formula	symmetry	system	functional	remark	E_surf [J/m2]
BiAsSe(110) surface	Pnma	7.0 Å slab	mBEEF	doubtful: it includes the strain energy of another functional's geometry	0.3
Sc2InS(11-20) surface	R-3m	7.1 Å slab	DFT-r2SCAN	-	1.2
RbCdGeAs2(110) surface	P-1	12.5 Å slab	r2SCAN+SOC	doubtful: it includes the strain energy of another functional's geometry	0.3
HfTiMoNi(110) surface	F-43m	6.6 Å slab	MACE-MPA-0 (machine-learned potential)	-	1.9
Co2Pt3Cu(110) surface	P4/mmm	7.6 Å slab	SevenNet-l3i5 (machine-learned potential)	-	2.0
BaHfSe3(001) surface	Cmcm	13.0 Å slab	BEEF-vdW	doubtful: it includes the strain energy of another functional's geometry	0.4
FePt3(10-10) surface	P6_3/mmc	9.5 Å slab	DFT-PBEsol	-	2.0
BaSrZnP2	Cmc21	(100) surface, 6.4 Å film	PET-MAD-S 1.6 (machine-learned potential)	-	0.8
Ta3W3Mo(11-20) surface	R3m	4.5 Å slab	MACE-MPA-0 (machine-learned potential)	-	2.8
perovskite rubidium copper trifluoride(100) surface	I4/mcm	11.8 Å slab	SevenNet-l3i5 (machine-learned potential)	-	0.2
silver antimony disulfide(100) surface	Pnma	12.4 Å slab	r2SCAN+SOC	doubtful: it includes the strain energy of another functional's geometry	0.4
Y2CuAs2(11-20) surface	P6_3/mmc	8.1 Å slab	SOGGA	doubtful: it includes the strain energy of another functional's geometry	1.5
Cu2CoBr4(101) surface	I-42m	9.9 Å slab	MACE-MPA-0 (machine-learned potential)	-	0.1
MgZrN2(110) surface	I4_1/amd	11.0 Å slab	DFT-PBEsol	-	2.7
EuAl2Ge2(11-20) surface	P-3m1	8.4 Å slab	DFT-HSE06	doubtful: it includes the strain energy of another functional's geometry	0.8
Na4UO5(001) surface	I4/m	9.2 Å slab	N12	-	0.5